{"compound": "TaWFe4", "space_group": "F-43m, #216", "method": "DFT (r2SCAN)", "mean Bader charge on tantalum atoms [e]": 1.05, "mean Bader charge on tungsten atoms [e]": -0.07, "mean Bader charge on iron atoms [e]": -0.24}
{"compound": "TlBa3IrO6", "space_group": "R-3c, #167", "method": "DFT (r2SCAN)", "mean Bader charge on thallium atoms [e]": 1.16, "mean Bader charge on barium atoms [e]": 1.54, "mean Bader charge on iridium atoms [e]": 1.43, "mean Bader charge on oxygen atoms [e]": -1.20}
{"compound": "Ba2CuAgN", "space_group": "P2_1/m, #11", "method": "r2SCAN+rVV10", "mean Bader charge on barium atoms [e]": 1.27, "mean Bader charge on copper atoms [e]": -0.10, "mean Bader charge on silver atoms [e]": -0.82, "mean Bader charge on nitrogen atoms [e]": -1.62}
{"compound": "C20H18Br2O4", "space_group": "P-1, #2", "method": "r2SCAN+rVV10", "mean Bader charge on carbon atoms [e]": 0.18, "mean Bader charge on hydrogen atoms [e]": 0.08, "mean Bader charge on oxygen atoms [e]": -1.19, "mean Bader charge on bromine atoms [e]": -0.18}
{"compound": "Mn(BF4)F", "space_group": "C2/c, #15", "method": "r2SCAN+U", "mean Bader charge on manganese atoms [e]": 1.69, "mean Bader charge on boron atoms [e]": 2.52, "mean Bader charge on fluorine atoms [e]": -0.84}
{"compound": "W2MnB2", "space_group": "P4/mbm, #127", "method": "DFT (r2SCAN)", "mean Bader charge on tungsten atoms [e]": 0.79, "mean Bader charge on manganese atoms [e]": 0.44, "mean Bader charge on boron atoms [e]": -1.00}
{"compound": "V4O5F7", "space_group": "P1, #1", "method": "r2SCAN+U", "mean Bader charge on vanadium atoms [e]": 2.34, "mean Bader charge on oxygen atoms [e]": -0.88, "mean Bader charge on fluorine atoms [e]": -0.71}
{"compound": "Ag5Sc2Cl12", "space_group": "C2/m, #12", "method": "r2SCAN+rVV10", "mean Bader charge on silver atoms [e]": 0.68, "mean Bader charge on scandium atoms [e]": 2.01, "mean Bader charge on chlorine atoms [e]": -0.62}
{"compound": "Sr2Cu4ZnGe3", "space_group": "P-4m2", "method": "DFT (r2SCAN)", "mean Bader charge on strontium atoms [e]": 1.37, "mean Bader charge on copper atoms [e]": -0.28, "mean Bader charge on zinc atoms [e]": 0.05, "mean Bader charge on germanium atoms [e]": -0.55}
{"compound": "Na3Ac2(BO3)3", "space_group": "Amm2, #38", "method": "DFT (r2SCAN)", "mean Bader charge on sodium atoms [e]": 0.89, "mean Bader charge on actinium atoms [e]": 2.35, "mean Bader charge on boron atoms [e]": 2.38, "mean Bader charge on oxygen atoms [e]": -1.61}
{"compound": "Y2CTe", "space_group": "R3m", "method": "DFT (r2SCAN)", "mean Bader charge on yttrium atoms [e]": 1.80, "mean Bader charge on carbon atoms [e]": -2.29, "mean Bader charge on tellurium atoms [e]": -1.31}
{"compound": "perrierite-type Sr4Ti5Si4O22", "space_group": "C2/m, #12", "method": "DFT (r2SCAN)", "mean Bader charge on strontium atoms [e]": 1.67, "mean Bader charge on titanium atoms [e]": 2.35, "mean Bader charge on silicon atoms [e]": 3.32, "mean Bader charge on oxygen atoms [e]": -1.44}
{"compound": "NaHoPd6O8", "space_group": "Pm-3, #200", "method": "DFT (r2SCAN)", "mean Bader charge on sodium atoms [e]": 0.89, "mean Bader charge on holmium atoms [e]": 2.18, "mean Bader charge on palladium atoms [e]": 0.84, "mean Bader charge on oxygen atoms [e]": -1.02}
{"compound": "Cu2NiGe", "space_group": "I4/mmm, #139", "method": "DFT (r2SCAN)", "mean Bader charge on copper atoms [e]": 0.04, "mean Bader charge on nickel atoms [e]": -0.12, "mean Bader charge on germanium atoms [e]": 0.04}
{"compound": "Sc3Zr3In", "space_group": "P6_3/m, #176", "method": "DFT (r2SCAN)", "mean Bader charge on scandium atoms [e]": 1.12, "mean Bader charge on zirconium atoms [e]": -0.45, "mean Bader charge on indium atoms [e]": -1.96}
{"compound": "RbUSeS", "space_group": "R3m, #160", "method": "r2SCAN+rVV10", "mean Bader charge on rubidium atoms [e]": 0.79, "mean Bader charge on uranium atoms [e]": 1.86, "mean Bader charge on selenium atoms [e]": -1.28, "mean Bader charge on sulfur atoms [e]": -1.37}